DFT results

Ti<sub>5</sub>In<sub>2</sub>N<sub>3</sub> [#166], germanium replacing indium, 1-in-8 replacement
functional: r²SCAN
DOS near E<sub>F</sub> (about ±0.4 eV): 0.505 states/eV per atom

TiIrCo<sub>2</sub> [#123], hafnium replacing titanium, 1-in-8 replacement
functional: HSE06
DOS near E<sub>F</sub> (about ±0.4 eV): 0.525 states/eV per atom

MgZr<sub>3</sub> [#123]
functional: rSCAN
DOS near E<sub>F</sub> (about ±0.4 eV): 0.935 states/eV per atom

Mn<sub>3</sub>Co<sub>4</sub>Al [#139]
functional: r²SCAN
DOS near E<sub>F</sub> (about ±0.4 eV): 0.701 states/eV per atom
near-E<sub>F</sub> spin polarization: 53.42 %
maximum site-projected spin moment: 3.071 Bohr magnetons

Pd<sub>7</sub>In [#225], zinc replacing indium, 1-in-4 replacement
functional: r²SCAN
DOS near E<sub>F</sub> (about ±0.4 eV): 1.150 states/eV per atom

InB3P2As2 [Amm2], Cd substituting for In, 25% Cd
functional: TASK
DOS near E<sub>F</sub> (about ±0.4 eV): 0.081 states/eV per atom

Mo<sub>3</sub>VSe<sub>3</sub>Te<sub>5</sub> [#156], neutral vanadium-on-molybdenum antisite defect (site 2 of 3), simulation box of 36 atoms
functional: TASK
DOS near E<sub>F</sub> (about ±0.4 eV): 0.301 states/eV per atom
near-E<sub>F</sub> spin polarization: 4.32 %
net magnetic moment of the simulation cell (spin only): 3.602 Bohr magnetons
maximum site-projected spin moment: 1.667 Bohr magnetons

Sr<sub>2</sub>PtNiO<sub>6</sub> [#148], barium replacing strontium, 1-in-6 replacement
functional: PBEsol
DOS near E<sub>F</sub> (about ±0.4 eV): 0.699 states/eV per atom
near-E<sub>F</sub> spin polarization: -15.37 %
net magnetic moment of the simulation cell (spin only): 3.554 Bohr magnetons
maximum site-projected spin moment: 1.472 Bohr magnetons

TiCoAl<sub>2</sub> [#123]
functional: PBEsol
DOS near E<sub>F</sub> (about ±0.4 eV): 0.753 states/eV per atom

HfMoSn<sub>2</sub>Se<sub>8</sub> [#12]
functional: rVV10
remark: not the ground state
DOS near E<sub>F</sub> (about ±0.4 eV): 0.488 states/eV per atom
near-E<sub>F</sub> spin polarization: 18.68 %
maximum site-projected spin moment: 0.920 Bohr magnetons

Sc<sub>4</sub>GaTe<sub>2</sub>Se [#10], neutral tellurium vacancy defect (site 1 of 2), simulation box of 32 atoms
functional: PBEsol
DOS near E<sub>F</sub> (about ±0.4 eV): 0.495 states/eV per atom

CaMgLaAg [#99]
functional: r²SCAN
DOS near E<sub>F</sub> (about ±0.4 eV): 0.802 states/eV per atom